First-principles data

1. gas-phase ion-pair formation e⁻ + GeMe2(tBu) → GeMe2⁻ + tBu⁺ + e⁻: CCSD(T)//ωB97X-D3(BJ) (remark: not checked against measurements) thermochemical threshold energy at 0 K 8.07 eV
2. pristine (10-10) facet of β-phase Si<sub>3</sub>N<sub>4</sub>, surface Si atom (bonded to 3 N, and to Cl of the adsorbate; 0.4 Å above the adsorbate-free surface's top heavy atom; Si-N 1.68 to 1.76 Å, Si-adsorbate Cl 2.05 Å) beside reacted SiCl4 (split into Cl2Si (on N) and 2 × Cl (on Si)), coverage 0.76 × 10¹⁴ cm⁻²: r²SCAN ΔSCF on r²SCAN+rVV10 geometries (remark: its lab check passed, but had no case like this; other products may be lower) core-level Si 2p3/2 binding energy (from the vacuum level of the adsorbate-free surface, calibrated to one measured line) 108.30 eV, core-level Si 2p3/2 binding-energy shift (relative to the substrate's own line) 0.91 eV, initial-state part of the Si 2p3/2 shift (relative to the substrate's own line) 0.84 eV, final-state (screening) part of the Si 2p3/2 shift (relative to the substrate's own line) 0.07 eV
3. rutile TiO2 in P42/mnm, Al on Ti's site next to F on O's site, charge -1, spin 1/2, about C1 symmetry, nucleus: O with 1 Al at 1.88 Å and 2 Ti at 1.89 to 1.98 Å, 1.98 Å from the atom with the most spin: r²SCAN on HSE06 geometries (remark: in a test radical the isotropic part was over 25% off the all-electron value) isotropic ¹⁷O hyperfine coupling a 2.56 MHz, axial ¹⁷O hyperfine coupling b (A∥ = a + 2b) 0.29 MHz
4. θ-Al<sub>2</sub>O<sub>3</sub> in C2/m, monoclinic, Hf-for-Al substitution complexed with a Hf-for-Al substitution, charge +1, spin 1/2, on the Al site with 6 O at a mean 1.93 Å and the Al site with 6 O at a mean 1.93 Å, about Cs symmetry, nucleus: Hf with 6 O at 2.02 to 2.15 Å, part of the defect and with the most spin, mean of 2 alike: r²SCAN on HSE06 geometries (remark: hardly checked against measurements for such a metal; the orbital term is left out, and may be large; the isotropic part lacks core polarization) isotropic ¹⁷⁷Hf hyperfine coupling a -45.5 MHz, axial ¹⁷⁷Hf hyperfine coupling b (A∥ = a + 2b) -9.38 MHz
5. amorphous In-Ga-Zn oxide (In:Ga:Zn = 5:1:6), Ga atom (neighbours O at 1.81, 1.89 and 1.89 Å; H at 1.62 Å; nearest metal In at 3.04 Å; 1.62 Å from the defect) at an O vacancy holding one H (charge 0; as H on metal; the missing O was bonded to 1 In, 1 Ga and 1 Zn; nearest metals Ga at 2.0 Å, In at 2.1 Å, Zn at 2.5 Å, Zn at 3.3 Å and Zn at 3.7 Å): LAK on r²SCAN geometries (remark: not checked against measurements; a learned potential made the glass; it may ionize in a larger cell; the isotropic part lacks core polarization; this form is never the stable one in HSE06) isotropic ⁶⁹Ga hyperfine coupling 166 MHz, principal ⁶⁹Ga hyperfine value (smallest in size) 153 MHz, principal ⁶⁹Ga hyperfine value (middle in size) 156 MHz, principal ⁶⁹Ga hyperfine value (largest in size) 191 MHz
6. HfSiO<sub>4</sub> in I4<sub>1</sub>/amd, tetragonal, Co-for-Hf substitution, charge -3, spin 1, about C2v symmetry, nucleus: Si with 4 O at 1.59 to 1.64 Å, 3.77 Å from the atom with the most spin, mean of 2 alike: r²SCAN on HSE06 geometries (remark: the isotropic part lacks core polarization) isotropic ²⁹Si hyperfine coupling a -0.97 MHz, axial ²⁹Si hyperfine coupling b (A∥ = a + 2b) -0.34 MHz
7. cubic Y2O3 in Ia-3, Si on Y's site next to interstitial O, charge -1, C1 symmetry, local vibrational mode: the highest of 5 found about its light atoms, mainly a stretch of Si-O: r²SCAN (remark: its lab check passed, but had no case like this) harmonic wavenumber 933 cm-1, harmonic wavenumber (³⁰Si in place of ²⁸Si at the defect's Si) 925 cm-1, harmonic wavenumber (¹⁸O in place of ¹⁶O at the defect's O) 899 cm-1
8. amorphous multicomponent oxide with In, Ga and Zn cations in a mole ratio of 1:1:2, O atom (bonded to 2 Ga and 1 Zn at 1.87 to 1.94 Å), pristine structure from quench run 7: r²SCAN (remark: such values missed their lab check; a learned potential made the glass) quadrupole coupling C_Q of ¹⁷O 5.00 MHz, field-gradient asymmetry η 0.17
9. O at the (310)[001] Σ5 STGB of bcc W, 1.26 solutes per nm² of boundary: PBEsol (remark: the same calculation in r2SCAN missed its lab check) segregation energy from its most stable site in bulk W (negative if bound) (most stable site) -2.66 eV
10. α-cristobalite SiO2(101) with 4.9 single silanols per nm², band of the antisymmetric Ru-C stretch of CH bonded to two C and Ru (one mode per cell) at the reacting site before the step O-Ru(EtCp)* + N2H4 → O-Ru(NHNH2)* + EtCpH (earlier: Ru(EtCp)(dmpd) binds at O-H and loses dmpd as Hdmpd; dmpd = 2,4-dimethylpentadienyl), 1.6 nm² cell: r²SCAN+rVV10 mean length of the stretching bonds 2.087 Å, Cartesian force constant between the bond's two atoms (along the bond) 9.8 eV/Å²
11. Si<sub>2</sub>N<sub>2</sub>O (amorphous, surface groups per nm²: 1.7 NH<sub>2</sub>, 3.4 OH, 3.4 NH), etch step (*NH)2(*O)Si(OH) + HF(g) + H2O(g) → (*NH)2(*O)SiF + H2O(g) + H2O(g) (HF replacing OH, with H2O as the proton's relay), reacting Si: initial d(Si-O) = 1.62, 1.66 Å, d(Si-N) = 1.70, 1.73 Å, 1.62 Å bond broken, 1.18 nm² supercell: r²SCAN+rVV10 (remark: not checked against measurements; its edge-sharing tetrahedra may be unusually reactive; one patch of a glass that a learned potential made; one site of one small amorphous model; the surface is metastable, as it has a lower form) reaction energy (from the separated reactants to the separated products) -0.28 eV, reaction energy (from the separated reactants to the adsorbed products, before desorption) -1.15 eV, desorption energy of both gaseous products 0.87 eV
12. interstitial O in amorphous In2O3, at a site where it rests at charge 0 as a peroxide ion, with O bonded to In at 2.21 Å, In at 2.42 Å, and O bonded to In at 2.25 Å, In at 2.32 Å, In at 2.56 Å, Fermi level at the conduction band minimum, against ½O2: HISS (remark: a learned potential made the glass; not checked against measurements, and a related check on crystals missed; a single hole may be bound too weakly; one site in one model) formation energy (charge -1) -0.41 eV
13. bare CoSi2(111), ending in a Si-Co-Si trilayer, surface Si atom (bonded to 3 Co and 3 Si, and to C of the adsorbate; 0.1 Å below the adsorbate-free surface's top heavy atom) beside intact adsorbed NiCp2, coverage 0.91 per nm²: r²SCAN ΔSCF on r²SCAN+rVV10 geometries (remark: its lab check passed, but had no case like this; partly dissociated, with a bond stretched by over 18%) core-level Si 2p3/2 binding energy (from the Fermi level, calibrated to one measured line) 99.27 eV, core-level Si 2p3/2 binding-energy shift (relative to the substrate's own line) -0.12 eV, initial-state part of the Si 2p3/2 shift (relative to the substrate's own line) -0.04 eV, final-state (screening) part of the Si 2p3/2 shift (relative to the substrate's own line) -0.08 eV
14. SiH2(NHtBu)2 adsorbed on bare GaAs(110), coverage 0.55 per nm², intact: r²SCAN+rVV10 shortest bond from adsorbate N to surface Ga 2.20 Å, largest change in Si-N bond length on adsorption 0.100 Å, largest change in C-N bond length on adsorption 0.069 Å, largest change in N-H bond length on adsorption 0.016 Å
15. rhombohedral perovskite LaAlO<sub>3</sub>, Si-for-Al substitution, q = +1, point group S<sub>6</sub>: r²SCAN mean distance from Si to 6 O neighbours (for the defect's Si) 1.813 Å, net spin moment 0 μB
16. reaction Al(CH<sub>3</sub>)<sub>2</sub>Cl<sub>2</sub>* + ZrCl<sub>3</sub>* → Zr(CH<sub>3</sub>)Cl<sub>3</sub>* + Al(CH<sub>3</sub>)Cl<sub>2</sub>* on D0₂₃-structured ZrAl<sub>3</sub>(110) with Al termination: RPBE//rev-vdW-DF2 (remark: the saddle is only one stage's, and another may be higher; DFT didn't follow the whole path) activation barrier from the separately adsorbed reactants 0.79 eV
17. oxygen interstitial near the heterointerface of an amorphous Al<sub>2</sub>O<sub>3</sub> film on amorphous InGa<sub>3</sub>Zn<sub>2</sub>O<sub>8</sub>, 2.2 Å inside amorphous InGa<sub>3</sub>Zn<sub>2</sub>O<sub>8</sub> from interface 1, 1×Al + 1×In + 1×Zn bonding in charge state +2, 2×Al + 1×Ga + 1×Zn in charge state -2: HSE06 (remark: one site in one model; the defect moves or rebonds away from this site) net spin moment (charge state +1) 1 μB, length of the O atom's shortest bond, to Al (charge state +1) 1.768 Å, intrinsic atomic orbital (IAO) charge of the O atom (charge state +1) -1.03 e, largest Hirshfeld spin of one atom, on O (charge state +1) 0.50 μB
18. gaseous SnCl4(PMe3), name: tetrachloro(trimethylphosphine)tin: binary-encounter-Bethe (BEB) theory on G0W0 levels//ωB97X-D3(BJ) (remark: not checked against measurements) total electron-impact ionization cross section at 100 eV 29.1 Å², total electron-impact ionization cross section at 200 eV 22.2 Å², total electron-impact ionization cross section at 500 eV 12.6 Å², total electron-impact ionization cross section at 1000 eV 7.52 Å²
19. splitting of surface-bound Si<sub>3</sub>H<sub>8</sub> into adsorbed SiH<sub>3</sub>SiH<sub>2</sub>SiH<sub>2</sub> and one hydrogen adatom on the silicon-terminated (10-12) face of NbSi<sub>2</sub> precovered with 16.9 niobium atoms per square nanometer, 1.53 nm² surface supercell: optB88-vdW//rev-vdW-DF2 (remark: the same calculation in rev-vdW-DF2 missed its lab check on clean surfaces' barriers; the surface itself rearranges; the layer rearranges into a lower form than its reference; the layer is metastable; no saddle, as the path falls straight to the products; a reactant or product has no intact minimum; further bonds break past the saddle) energy of the proposed path's top relative to the gas-phase reactant -2.38 eV
20. NbN in P-6m2, hexagonal, Re-for-Nb substitution: optB86b-vdW on r²SCAN geometries (remark: not checked against measurements) solution energy (against bulk Re and bulk Nb) 2.74 eV
21. hydroxylated (-111) face of monoclinic-phase HfO<sub>2</sub> bearing 2.3 terminal and 2.3 bridging OH groups per square nanometer, F atom (bonded to Hf of the surface; accepting an H bond from O) of reacted SiMe3F (split into C3H9Si (on O) and F (on Hf)), coverage 0.76 × 10¹⁴ cm⁻²: r²SCAN ΔSCF on r²SCAN+rVV10 geometries (remark: not checked against measurements; other products may be lower) core-level F 1s binding-energy shift (relative to F bonded to Si in gaseous SiMe3F) -2.62 eV, initial-state part of the F 1s shift (relative to F bonded to Si in gaseous SiMe3F) -0.60 eV, final-state (screening) part of the F 1s shift (relative to F bonded to Si in gaseous SiMe3F) -2.02 eV
22. adsorbed Sb monomer on Ru(0001) with a complete H adlayer occupying the threefold fcc sites, unreacted with the surface: PBEsol (remark: the same calculation in r2SCAN+rVV10 missed its lab check; includes the adatoms' reaction with the surface's H) binding energy against the free atom (positive if bound) 3.71 eV
23. adsorbate-free hexagonal-phase La<sub>2</sub>O<sub>3</sub>(0001), ordered monolayer of the amine C8H19N (R-NH2 → RNH2*, R = octyl): r²SCAN+rVV10 on rev-vdW-DF2 geometries (remark: not checked against measurements; a small difference, which magnifies errors) reaction energy per added molecule (on going from 2.99 to 3.74 per nm², negative if favourable) -1.5 eV, reaction energy per added molecule (on going from 3.74 to 4.99 per nm², negative if favourable) -0.4 eV
24. monoclinic ZrO<sub>2</sub>, Hf-for-Zr substitution complexed with a Ta-for-Zr substitution, charge 0, spin 1/2, about C1 symmetry, nucleus: Zr with 7 O at 2.05 to 2.29 Å, 3.44 Å from the atom with the most spin: PBEsol on HSE06 geometries (remark: hardly checked against measurements for such a metal; the isotropic part lacks core polarization) axial ⁹¹Zr hyperfine coupling b (A∥ = a + 2b) 0.89 MHz